## Ir2CuZn [P4mm], +1.5% uniaxial strain along [100]
r2SCAN results
electronic DOS in a window of about ±0.2 eV centered on the Fermi energy: 0.743 states/eV per atom
Fermi-surface average of vF: 3.594 10⁵ m/s
strain-induced change in total energy: 2.543 meV/atom
longitudinal stress in uniaxial tension (+) or compression (−): 3.464 GPa

## Nb2WAu2 intermetallic [I4/mmm, No. 139]
PBEsol results
volume: 17 Å^3/atom